Simulation summary

compound & space group & system & experiment & functional & remark & result \\
\hline
AlN (aluminum nitride) & F-43m & - & band gap 5.34 eV (zinc blende, indirect) & HSE06 & - & computed band-gap energy 4.57 eV \\
FeS (iron(II) sulfide) & P4/nmm & -0.8% biaxial strain in the (001) plane & unstrained FeS (PbO structure, P4/nmm): a = 3.68, c = 5.031 Å; unstrained FeS (mackinawite, P4/nmm): density 4.3 g/cm³ (natural mineral, minor Ni, calculated from X-ray cell) & PBE+D3(BJ) & - & a-axis lattice constant 3.550 angstrom; unit-cell parameter c 4.907 angstrom; calculated density 4.721 g/cm³; mean distance to the closest neighbouring atom 2.165 angstrom; shortest S–X distance (X in the first shell) 2.165 angstrom; d$_{max}$ from S to its first coordination shell 2.165 angstrom \\
Al3 Ga5 S2 Se6 & P3m1 & +2% biaxial strain in the (0001) plane & - & LDA & - & computed band-gap energy 0.46 eV \\
Hf1 Te4 W1 & P-6m2 & - & - & LDA & - & D(E) averaged from about 0.2 eV below to about 0.2 eV above E$_F$ 0.283 states/eV per atom \\
WSe3 & P4/nmm & - & - & WC & doubtful & D(E) averaged from about 0.2 eV below to about 0.2 eV above E$_F$ 0.321 states/eV per atom \\
Bi2 Ca1 O6 Sn1 & R-3 & +0.75% biaxial strain in the (0001) plane & - & AM05 & - & cell volume per atom 15.2 A^3/atom \\
Re1 S4 Sn1 & P-6m2 & - & - & vdW-DF-C09 & - & K$_0$ 62 GPa \\
Fe2 H2 Hf1 Ti1 & Amm2 & +0.8% biaxial strain in the (001) plane & - & PBE & - & a-axis lattice constant 4.228 angstrom; unit cell dimension b 3.010 angstrom; unit-cell parameter c 9.871 angstrom; calculated density 8.990 g/cm³; mean distance to the closest neighbouring atom 1.878 angstrom; shortest Hf–X distance (X in the first shell) 2.135 angstrom \\